Calculated properties

revPBE predicts that rock-salt GaP [Fm-3m] (remark: doubtful: it includes the strain energy of another functional's geometry) has an E − E_ZB of 433.1 meV/atom.
PBEsol+D3 gives hexagonal ZnO (zinc(II) oxide) [P63/mmc] an E − E_ZB of 284.4 meV/atom.
LDA predicts that hexagonal BP (boron monophosphide) [P63/mmc] (remark: doubtful: it includes the strain energy of another functional's geometry) has an E − E_ZB of 1118 meV/atom.
WC gives WZ gallium(III) arsenide (remark: doubtful: it includes the strain energy of another functional's geometry) an E − E_ZB of 11.19 meV/atom.